Computed values

crystal & case & theory & remark & height h above the top non-H atom of the adsorbate-free slab [Å] \\
\hline
beta-Si₃N₄ (0001) (clean surface) & F atom (bonded to Si of the surface; F-surface Si 1.58 Å) of reacted CF4 (split into CF2 (on N) and 2 × F (on Si)), surface coverage 0.67 nm⁻² & r²SCAN+rVV10 & the surface is metastable, as it has a lower form; other products may be lower & 1.0 \\